Calculated properties

Q: What does r²SCAN give for 90° Shockley partial dislocation with an Ti interstitial in Si (silicon) (space group Fd-3m, no. 227) (Burgers vector 1/6⟨112⟩, line along ⟨110⟩, glide plane (111), core structure: glide set, with the double-period reconstruction, one defect per 15.4 Å of line)?
A: The distance from Ti to its nearest atom (in the bulk, charge +1) is 2.47 Å, the Löwdin charge of Ti (in the bulk, charge +1) is 0.51 e and the Hirshfeld moment of Ti (in the bulk, charge +1) is 1.41 μB.